HSE06@PBE predicts that the (100) surface of SiO2 (P21) (8.7 Å film) has a calculated electronic band gap of 7.05 eV. Experimentally, bulk SiO2 (phase not stated) has a band gap of 9.0 eV (300 K). DFT-PBEsol predicts that Al<sub>3</sub>Ga<sub>4</sub>InSbAs<sub>7</sub> (Pm) (remark: doubtful: the gap is so narrow that the bands may be crossed or inverted) has a calculated electronic band gap of 0.09 eV. r2SCAN+rVV10 predicts that a neutral vanadium-site vacancy (v<sub>V</sub>) (next to 6 S) in V<sub>2</sub>S<sub>2</sub>SeTe (P3m1) (36-atom cell) has a DOS near E<sub>F</sub> (about ±0.4 eV) of 0.312 states/eV per atom, a spin polarization P close to the Fermi level of -23.25 %, a total spin magnetic moment of the cell of 8.775 μ_B and a maximum spin magnetic moment on a single atom of 0.958 μ_B. HSE03 predicts that the (100) surface of GeSc2Se2Te2 (Imm2) (8.6 Å film) has a calculated lowest direct band-gap energy E<sub>dir</sub> of 0.937 eV. DFT-PBE gives a neutral Ag-on-Si antisite in SrAg2Si2 (I4/mmm) (25-atom cell) a DOS near E<sub>F</sub> (about ±0.4 eV) of 0.330 states/eV per atom. LDA (VWN) predicts that a thin film exposing the (11-20) face of SnHf (about 8 Å thick) has a calculated electronic band gap of 0.00 eV. DFT-PBE gives a neutral I-site vacancy (V<sub>I</sub>) in Li<sub>2</sub>ClI (R-3m) (28-atom cell) a total spin magnetic moment of the cell of 1 μ_B and a maximum spin magnetic moment on a single atom of 0.008 μ_B. DFT (LDA) gives a Pd substitutional on Ni (Pd<sub>Ni</sub>) in NiPt<sub>2</sub>Fe (P4/mmm) (1 in 8) (remark: not the ground state) a unit-cell edge length a of 3.787 Å, a length of lattice vector c of 3.618 Å, a mean dopant–neighbour distance over the 12 closest atoms of 2.676 Å and a change in cell volume per atom of 1.045 %.